First-principles data

We ran r²SCAN on PbBeSi2O6 (space group C2/c) and found that its enthalpy of formation is -2.6 eV/atom.
When CsCo2PuBr8 (space group R-3) is calculated with r2SCAN+U+rVV10, the enthalpy of formation is -1.3 eV/atom.
When DyTeI (space group Pmmn) is calculated with r2SCAN+rVV10, the enthalpy of formation is -1.6 eV/atom.
When LaPd3P (space group Aea2) is calculated with r²SCAN, the enthalpy of formation is -1.0 eV/atom.
We ran r2SCAN+rVV10 on Sr5Al2Sb6 (space group Pnma) and found that its enthalpy of formation is -1.0 eV/atom.
We ran r²SCAN on AgPt2Se3 (space group P-3m1) and found that its enthalpy of formation is -0.4 eV/atom.
When Rb2CuBr3Cl (space group Immm) is calculated with r2SCAN+U+rVV10, the enthalpy of formation is -1.4 eV/atom.
When LaPd2Si (space group Cmcm) is calculated with r²SCAN, the enthalpy of formation is -1.0 eV/atom.
We ran r²SCAN on Ba3Pd2Sn3 (space group Cmcm) and found that its enthalpy of formation is -0.7 eV/atom.
When Eu5(PO4)3Cl (space group P6_3/m) is calculated with r²SCAN, the enthalpy of formation is -3.1 eV/atom.
We ran r2SCAN+rVV10 on C5H10Cl4N3O2P3 (space group P-1) and found that its enthalpy of formation is -0.5 eV/atom.
When Hg2TlBr (space group Cmcm) is calculated with r2SCAN+rVV10, the enthalpy of formation is -0.4 eV/atom.